{"formula": "tetragonal BaZrN2", "sg": "P4/nmm, No. 129", "case": "V_N⁰", "xc": "r2SCAN", "M_tot(with vacancy) − M_tot(pristine) [Bohr magnetons]": 0.00}
{"formula": "trigonal NiPa2O6", "sg": "P321, No. 150", "case": "V_O⁰", "xc": "r²SCAN+U", "M_tot(with vacancy) − M_tot(pristine) [Bohr magnetons]": 0.00}